Q: What does r²SCAN give for substitutional C on a Si site at the C54 TiSi2(001)/bcc Ta(110) coincidence interface (most stable site, one solute atom per 1.18 nm², matched at 6:15 surface cells, rotated by 10.7°, Ta strained by 1.6% and 0.2%, with a the shortest axis and c the longest) (remark: an idealized interface, with no sites tried inside the Ta; a lower, rearranged form isn't counted)?
A: The shortest C-Si distance from the solute is 1.97 Å, the shortest C-Ti distance from the solute is 2.11 Å, the shortest C-Ta distance from the solute is 2.24 Å, the Bader charge of the C solute is -2.13 e and the Voronoi volume of the C solute is 10.2 Å³.